Simulation summary

hexagonal ZrCo<sub>6</sub>Si<sub>4</sub> (P-6m2) by PET-OMat-S (machine-learned potential) -> elastic constant C44 133.6 GPa, Poisson's ratio (Hill average) 0.265, longitudinal speed of sound in a polycrystal 7.106 km/s, transverse speed of sound in a polycrystal 4.021 km/s, elastic Debye temperature 582.2 K
monoclinic InAuCoSb (Pm), Pm chemical order, 50% hetero-pairs by PET-OMat-S (machine-learned potential) -> volume 20.6 Å³/atom
cubic AlIrTiMg (F-43m) by N12 -> hole mass (harmonic mean over directions) 0.817 m_e, shear modulus (Hill average) 76.27 GPa, Young's modulus (Hill average) 195.8 GPa, elastic constant C11 204.2 GPa, elastic constant C12 124.4 GPa
tetragonal AlScLa<sub>2</sub>O<sub>6</sub> (I4/m) by HSE06+BSE -> reflectance at 589 nm 13.09 %, refractive index at 589 nm 2.134
NiAs-type PtSb (P63/mmc) by DFT (PBEsol) -> elastic constant C13 99.66 GPa, elastic constant C33 268.4 GPa, elastic constant C44 28.26 GPa, Poisson's ratio (Hill average) 0.386, longitudinal speed of sound in a polycrystal 3.840 km/s, transverse speed of sound in a polycrystal 1.656 km/s
monoclinic B<sub>8</sub>AsP<sub>3</sub>Sb<sub>4</sub> (C2) by r2SCAN meta-GGA -> hole mass (harmonic mean over directions) 0.320 m_e
tetragonal GaIn<sub>2</sub>BSb<sub>4</sub> (I-42m) by DFT (PBEsol) -> lowest optical phonon at the zone centre (negative if imaginary) 46.43 cm⁻¹
GeSe (Pmma) by RPA@r2SCAN -> energy of formation -0.18 eV/atom; vs experiment: GeSe (Pnma): formation enthalpy = -50.3 kJ/mol, or -0.261 eV/atom (298.15 K, fluorine combustion calorimetry)